Pb₄GeTe₅ (R3̄m) by PET-OMat-S (machine-learned potential) -> elastic stiffness c44 32.98 GPa, ν_VRH 0.279, vL (polycrystal) 2.922 km s⁻¹, transverse acoustic velocity vT in polycrystalline form 1.619 km s⁻¹, θD from elastic constants 166.2 K
WMo₂NbSe₈ (P3m1) by HSE06+D3(BJ) -> theoretical VBM–CBM gap 0.0 eV